DFT results

## a-InGaZnO4 (low density, 4.75 g/cc), O atom (bonded to 2 In and 2 Zn; 3.66 Å from the defect) at an O vacancy holding one H (charge -1; as H on metal; the missing O was bonded to 2 In and 1 Zn; nearest metals In at 1.4 Å, In at 2.4 Å, Zn at 2.6 Å, Ga at 3.1 Å and In at 3.7 Å)
r2SCAN meta-GGA results
remark: not checked against measurements; a learned potential made the glass; metals trap two of the electrons, and in HSE06 such forms are almost never as stable as charge +1; without the cell's charged background, about 0.2 eV higher per unit of positive charge; with the core hole its sign may differ
O 1s binding energy shift in the initial-state approximation, relative to the O mean in the pristine film: 0.30 eV
initial-state ΔBE(O 1s) vs. the same atom without the defect: -0.21 eV